LDA run on Ra2ScSbO6 (Fm-3m, no. 225), magnesium substituting for scandium, 1 of 4 replaced finished: energy of substitution = 4.67 eV
PBEsol run on La2Rh4ZnGa3 (P-4m2), Ni substituting for Zn, 1 in 4 finished: energy of substitution = 0.83 eV
r2SCAN run on tetragonal Cu3AsS4, magnesium substituting for copper (site 1 of 2), 1 of 15 replaced finished: energy of substitution = -1.67 eV
PBEsol run on MnAlSi (P4/nmm, no. 129), indium substituting for aluminum, 1 of 8 replaced finished: energy of substitution = 0.97 eV
BEEF-vdW run on Ca2Pt6Si3 (P31m, no. 157), tin substituting for silicon, 1 of 9 replaced finished: energy of substitution = 1.02 eV
PBEsol run on NiCu6Zn (P4/mmm), Ag substituting for Cu (site 1 of 2), 1 in 24 finished: energy of substitution = 0.48 eV
HSE06 run on MgY3Cu8 (Cm, no. 8), gold substituting for copper (site 3 of 4), 1 of 24 replaced finished: energy of substitution = -0.97 eV
r2SCAN+D3(BJ) run on CdI2-type SiS2 (P-3m1), Zn substituting for Si, 1 in 9 finished: energy of substitution = 2.20 eV
PET-OMAD-S (machine-learned potential) run on Ba2Au3CuAs4 (C222, no. 21), silver substituting for gold (5-fold site), 1 of 9 replaced finished: energy of substitution = 0.34 eV
HSE06 run on titanite-type CaGe2O5 (C2/c, no. 15), zinc substituting for germanium (6-fold site), 1 of 8 replaced (remark: doubtful: it includes the strain energy of another functional's geometry) finished: energy of substitution = 4.72 eV
HSE06 run on Mo3Pd2N (P4_132, no. 213), sulfur substituting for nitrogen, 1 of 4 replaced finished: energy of substitution = 0.86 eV
PBEsol run on SrNbNO2 (Ima2), As substituting for N, 1 in 6 finished: energy of substitution = 3.41 eV
PET-OMat-S (machine-learned potential) run on La4Ge2As (I-42d, no. 122), silicon substituting for germanium, 1 of 8 replaced finished: energy of substitution = 0.40 eV
HSE06 run on ScMnCo2C (P2/m, no. 10), iron substituting for cobalt, 1 of 12 replaced (remark: doubtful: it includes the strain energy of another functional's geometry) finished: energy of substitution = 0.64 eV
SevenNet-l3i5 (machine-learned potential) run on hexagonal diamond elemental silicon (P6_3/mmc, no. 194), substitutional cadmium dopant, 1 of 48 replaced finished: energy of substitution = 1.34 eV
PBEsol run on TaCo2Cu (Fm-3m, no. 225), manganese substituting for tantalum, 1 of 8 replaced finished: energy of substitution = 1.28 eV